CoGa2O4 (space group Fd-3m); r2SCAN+U; formation energy of the most stable exchange antisite pair 0.34 eV